When the etch step (*O)SiF3 + HF(g) → *OH + SiF4(g) (HF breaking the last Si-O back bond; once the site has reacted with 2 HF) on amorphous SiO2 with 1.4 free OH per nm² (at the Si that starts bonded to F at 1.56, F at 1.57, F at 1.58 and O at 1.59 Å, whose 1.59 Å bond breaks, 1.45 nm² cell) is calculated with r2SCAN+rVV10 (remark: one patch of a glass that a learned potential made; one site of one small amorphous model; the surface is metastable, as it has a lower form), the Si-F distance at the transition state (a bond that the reaction forms) is 1.87 Å, the O-H distance at the transition state (a bond that the reaction forms) is 1.18 Å, the F-H distance at the transition state (a bond that the reaction breaks) is 1.19 Å, the Si-O distance at the transition state (a bond that the reaction breaks) is 1.73 Å and the lower bound on the transition state's imaginary frequency is 744 cm-1.